formula & case & method & remark & A(⁹¹Zr) principal value (smallest in magnitude) [MHz] & zirconium-91 principal hyperfine coupling (intermediate in magnitude) [MHz] & zirconium-91 principal hyperfine coupling (largest in magnitude) [MHz] \\
\hline
m-zirconium dioxide & Sr replacing Zr adjacent to Nb replacing Zr, charge 0, spin 1/2, about C1 symmetry, nucleus: Zr with 7 O at 2.03 to 2.25 Å, 3.12 Å from the atom with the most spin & DFT-HSE06 & this charge is never the stable one; the isotropic part is numerically unsure by about 3 MHz; the isotropic part lacks core polarization & 4.12 & 4.15 & 4.69 \\